Computed values

Formula & Symmetry & Case & Functional & Remark & Result \\
\hline
TaPd & P4/mmm & - & WC & - & Debye characteristic temperature from elastic data 309.2 K \\
orthorhombic GaScIn$_2$N$_4$ & Cmmm, #65 & - & WC & - & V/N 11.7 Å3/atom \\
WNi4 & I4/m & - & r²SCAN+rVV10 & - & E$_{form}$ -0.07 eV/atom \\
monoclinic Cd₅SSeTe₃ & No. 8 & - & GGA-PBEsol & - & calculated bandgap 0.31 eV \\
monoclinic P$_2$Te$_3$ & C2/m, #12 & - & PET-MAD-S 1.6+D3(BJ) (machine-learned potential) & - & V/N 26.9 Å3/atom \\
tetragonal YAg$_3$Ge & P4mm, #99 & - & r²SCAN+SOC & - & E$_{form}$ -0.25 eV/atom \\
AuBiOTe & Cmme & at 3 GPa & HSE & - & calculated bandgap 0.48 eV \\
BaMgB2O5 & C2 & +1% biaxial strain in the (100) plane, other dimensions held & SevenNet-0+D3(BJ) (machine-learned potential) & without LO-TO splitting & highest-frequency Γ mode without LO–TO splitting 1313 cm-1 \\
hexagonal ScS (scandium monosulfide) & P6$_3$/mmc, #194 & - & optB88-vdW & without LO-TO splitting & highest-frequency Γ mode without LO–TO splitting 305 cm-1 \\
trigonal SrMg$_2$P$_2$ & P$\bar{3}$m1, #164 & uniaxially strained by +0.8% along [0001] & PET-MAD-S 1.6+D3(BJ) (machine-learned potential) & - & E$_{strain}$ 0.455 meV/atom; σ$_{uniaxial}$ (tensile > 0) 0.770 GPa \\
tetragonal Ag₄CuGaAs & P4/mmm & - & HSE & doubtful: it relaxed to a cell whose proportions differ from the given one's by over 8%; without LO-TO splitting & highest-frequency Γ mode without LO–TO splitting 174 cm-1 \\
Mg8Te7O & P3m1 & - & mBJ & doubtful & m$_h$* (harmonic average over directions) 0.687 m0 \\
tetragonal Rb$_2$CdF$_2$I$_2$ & I4/mmm, #139 & (001) in-plane biaxial strain of -0.5% & SOGGA & - & E$_{strain}$ 0.393 meV/atom; average in-plane stress (σ$_{xx}$ + σ$_{yy}$)/2 (tensile > 0) -0.336 GPa \\
orthorhombic Sr$_2$Ag & Pnnm, #58 & pressure: 4 GPa & GGA-PBEsol & - & lowest ω$_{opt}$(Γ) (< 0 if imaginary) 24.02 cm-1 \\
cubic Cs$_2$NaInH$_6$ & Fm$\bar{3}$m, #225 & pressure: 4.5 GPa & GGA-PBEsol & without LO-TO splitting & highest-frequency Γ mode without LO–TO splitting 1457 cm-1 \\
tetragonal SnSi$_2$CGe$_2$ & I$\bar{4}$m2, #119 & - & MS-B86bl & doubtful & electronic density of states near the Fermi level (within about 0.2 eV) 0.298 states/eV per atom \\